{"formula": "Li2BaCaP2 (lithium barium calcium phosphide)", "sg": "P-3m1, trigonal", "case": "(11-20) surface plane, t_film = 8.8 Å", "xc": "DFT-r2SCAN", "electron affinity [eV]": 1.84}
{"formula": "MnO6PbTe", "sg": "P312, trigonal", "case": "(11-20) surface plane, t_film = 5.1 Å", "xc": "HLE16", "remark": "not the ground state", "valence band maximum below the vacuum level [eV]": 8.31}
{"formula": "Ag3Al5 intermetallic", "sg": "P2/m, monoclinic", "case": "neutral Ag_Al (next to 3 Ag and 9 Al), 32-site supercell", "xc": "DFT-r2SCAN", "density of electronic states g(E) within roughly 0.4 eV on either side of the Fermi level [states/eV per atom]": 0.295}
{"formula": "CuF6K2Na elpasolite", "case": "Au_Cu, sublattice concentration 1/4", "xc": "MACE-MPA-0 (machine-learned potential)", "substitution energy [eV]": 2.16}
{"formula": "S2SeTeW2", "sg": "Cm, monoclinic", "case": "freestanding sheet, 1 monolayer", "xc": "DFT-r2SCAN", "calculated band gap [eV]": 1.66}
{"formula": "SrPt2CuSi2 (strontium platinum copper silicide)", "sg": "P-3m1, trigonal", "case": "(10-10) surface plane, t_film = 14.4 Å", "xc": "DFT-HSE06", "density of electronic states g(E) within roughly 0.2 eV on either side of the Fermi level [states/eV per atom]": 0.333}
{"formula": "NbPt8 intermetallic", "sg": "I4/mmm, tetragonal", "case": "(001) surface plane, t_film = 5.9 Å", "xc": "DFT-r2SCAN", "E_surf [J/m^2]": 2.31}
{"formula": "platinum (Pt)", "case": "(10-10) thin film, thickness ≈ 10 Å, Ir substituted for the outermost Pt", "xc": "DFT (LDA)", "workfunction [eV]": 5.96}
{"formula": "molybdenum trioxide-II", "sg": "P21/m, monoclinic", "case": "Zr_Mo, sublattice concentration 1/8", "xc": "DFT-HSE06", "calculated E_LUMO − E_HOMO [eV]": 1.544, "total magnetization of the cell [Bohr magnetons]": 2, "largest local magnetic moment (spin contribution) [Bohr magnetons]": 1.637}
{"formula": "Ba2Bi5Ge", "sg": "I4mm, tetragonal", "xc": "DFT-HSE06", "density of electronic states g(E) within roughly 0.4 eV on either side of the Fermi level [states/eV per atom]": 0.428}
{"formula": "Au5Cu4 intermetallic", "sg": "I4/mmm, tetragonal", "xc": "DFT-PBEsol", "volume per atom [Å³ per atom]": 14.6}
{"formula": "AlC2STi4", "sg": "P-6m2, hexagonal", "case": "(11-20) surface plane, t_film = 6.2 Å", "xc": "DFT-r2SCAN", "workfunction [eV]": 3.54}
{"formula": "BaFeIO6", "sg": "P312, trigonal", "case": "neutral Ba_i, 27-atom supercell, elemental reference states", "xc": "DFT-PBEsol", "remark": "not the ground state", "E_form [eV]": -2.85}
{"formula": "TiVRuSn intermetallic", "sg": "F-43m, cubic", "case": "(110) surface plane, t_film = 11.1 Å", "xc": "DFT (LDA)", "calculated band gap [eV]": 0.00}
{"formula": "FePt2Ni2 intermetallic", "sg": "R3m, rhombohedral", "case": "(11-20) surface plane, t_film = 9.3 Å", "xc": "DFT-r2SCAN", "density of electronic states g(E) within roughly 0.2 eV on either side of the Fermi level [states/eV per atom]": 0.782, "spin polarization near the Fermi level [%]": -47.34, "largest local magnetic moment (spin contribution) [Bohr magnetons]": 3.292}
{"formula": "famatinite-type Cu3SbSe4", "case": "Ga_Sb, sublattice concentration 1/4", "xc": "r2SCAN+D3(BJ)", "density of electronic states g(E) within roughly 0.4 eV on either side of the Fermi level [states/eV per atom]": 0.372}
{"formula": "epsilon-Al8Fe5", "case": "Co_Fe (12-fold site), sublattice concentration 1/10", "xc": "DFT-r2SCAN", "density of electronic states g(E) within roughly 0.4 eV on either side of the Fermi level [states/eV per atom]": 0.402, "spin polarization near the Fermi level [%]": -37.56, "total magnetization of the cell [Bohr magnetons]": 15.78, "largest local magnetic moment (spin contribution) [Bohr magnetons]": 2.232}
{"formula": "Mg4PtCu intermetallic", "sg": "I422, tetragonal", "case": "(100) surface plane, t_film = 12.8 Å", "xc": "r2SCAN+D3(BJ)-ATM", "calculated band gap [eV]": 0.00}
{"formula": "RhPt3 intermetallic", "sg": "Pm-3m, cubic", "xc": "DFT-r2SCAN", "formation energy per atom [eV/atom]": -0.01}
{"formula": "ZnAlPS", "sg": "R3m", "xc": "DFT (LDA)", "direction-averaged hole mass m_h (harmonic mean) [mₑ]": 0.347}
{"formula": "hafnium germanate (HfGeO4)", "sg": "P4/nbm, tetragonal", "case": "(100) surface plane, t_film = 5.1 Å", "xc": "DFT-HSE06", "calculated band gap [eV]": 5.24}
{"formula": "MgSnZn2O4 (magnesium tin zinc oxide)", "sg": "Cm, monoclinic", "case": "(010) surface plane, t_film = 5.0 Å", "xc": "DFT-r2SCAN", "valence band maximum below the vacuum level [eV]": 4.89}
{"formula": "ZnCuAl4O8 (zinc copper aluminum oxide)", "sg": "F-43m, cubic", "xc": "DFT-r2SCAN", "calculated band gap [eV]": 0.00}
{"formula": "TaV8Mo intermetallic", "sg": "C2/m, monoclinic", "xc": "DFT-HSE06", "calculated band gap [eV]": 0.00}